crystal; system; functional; remark; result
cyclo[CCH2CH2CHCCH2CH2CH]* on Ir(111); -; RPBE//rev-vdW-DF2; the same calculation in rev-vdW-DF2 missed its lab check; E_form using CH4 gas and H2 gas as references 9.46 eV
cyclo[CH2CH2CH2CH2CH2CH2CH2CH]* on Rh(211); -; RPBE//rev-vdW-DF2; the same calculation in rev-vdW-DF2 missed its lab check; E_form using CH4 gas and H2 gas as references 7.67 eV
HCO on Al-terminated gamma-TiAl(110); -; optB88-vdW//rev-vdW-DF2; "the same calculation in rev-vdW-DF2 missed its lab check; some starts fell apart, so it may be short-lived"; ΔE_form with CH4, H2O and H2 gases as the energy reference 0.60 eV
interstitial molecular O2 in amorphous In-Ga-Zn-O with In:Ga:Zn of 3:1:1; adjacent to a void, where the charge 0 state is a triplet O2 molecule with no metal bound to either O, Fermi energy at the conduction band edge, relative to gaseous O2; r2SCAN; "a learned potential made the glass; not checked against measurements, and a related check on crystals missed; without dispersion; one site in one model"; formation energy in charge state 0 0.78 eV